DFT results

Q: What does DFT (r2SCAN) give for hexagonal Ti$_3$FePd$_{12}$ (space group P$\bar{6}$m2)?
A: The V/N is 14.7 Å3/atom.

Task: estimate the DFT (r2SCAN) result for ZrTaN3 (space group Ibca).
Answer: V/N 12.3 Å3/atom

Task: estimate the r²SCAN+rVV10 result for orthorhombic Nb$_4$SiTe$_4$ (space group Pbam).
Answer: V/N 26.3 Å3/atom

Task: estimate the r²SCAN+rVV10 result for RuIn3Al8Sb12 (space group P1).
Answer: V/N 30.1 Å3/atom

Task: estimate the DFT (r2SCAN) result for rhombohedral Hf$_2$CN (space group R$\bar{3}$m).
Answer: V/N 12.1 Å3/atom

Task: estimate the DFT (r2SCAN) result for monoclinic Ta$_5$Os (space group C2/m).
Answer: V/N 17.2 Å3/atom

Task: estimate the r²SCAN+rVV10 result for rhombohedral SrAl$_2$Sb$_2$O$_7$ (space group R32).
Answer: V/N 15.9 Å3/atom

Q: What does r²SCAN+rVV10 give for hexagonal SrCu$_2$Al$_3$ (space group P6/mmm)?
A: The V/N is 17.8 Å3/atom.